First-principles data

With DFT (LDA), we obtain for a 2D form of molybdenum ditelluride (remark: without LO-TO splitting) an ω_max(Γ) of 299 cm^-1. Calculations on NiCo2Li3O6 [#12] with PET-OMat-S (machine-learned potential) (remark: without LO-TO splitting) yield an ω_max(Γ) of 554 cm^-1. With MACE-MPA-0 (machine-learned potential), we obtain for AlW4Ti2Ta [#123] (remark: without LO-TO splitting) an ω_max(Γ) of 289 cm^-1. Experiment gives unstrained TiO2 (rutile, P42/mnm) a highest zone-centre phonon of 826 cm⁻¹ (B2g, highest Raman-active mode). With Buckingham (force field), we obtain for alpha-PbO2-type titania (uniaxial [001] strain of -0.8%) (remark: without LO-TO splitting) an ω_max(Γ) of 846 cm^-1. Calculations on Re3Al [#225] with DFT-PBEsol (remark: without LO-TO splitting) yield an ω_max(Γ) of 329 cm^-1. Calculations on BeInAs [#194] with DFT-PBEsol (remark: doubtful; without LO-TO splitting) yield an ω_max(Γ) of 681 cm^-1. Calculations on HgCdSSe [#156] (ε_biax = -3% in the (0001) plane) with DFT-r2SCAN (remark: without LO-TO splitting) yield an ω_max(Γ) of 266 cm^-1. With MACE-MPA-0 (machine-learned potential), we obtain for MgAgAs-type SnAuLu (remark: without LO-TO splitting) an ω_max(Γ) of 141 cm^-1.